| crystal | system | functional | remark | local s spin magnetization inside the PAW sphere [electrons] | spin-up minus spin-down p occupancy of the atom's PAW sphere [electrons] | local d spin magnetization in the PAW sphere [electrons] |
|---|---|---|---|---|---|---|
| a-InGaZnO4 at a low density of 5.24 g/cm³ | In atom (neighbours O at 2.00, 2.06, 2.11 and 2.14 Å; nearest metal Zn at 2.91 Å; 2.48 Å from the defect) at an O vacancy (charge +1; the missing O was bonded to 2 In and 1 Zn; nearest metals Zn at 1.9 Å, In at 2.3 Å, In at 2.5 Å, Ga at 3.1 Å and Ga at 3.8 Å) | LAK on r2SCAN geometries | a learned potential made the glass; this form is never the stable one in HSE06 | 0.002 | -0.001 | 0.002 |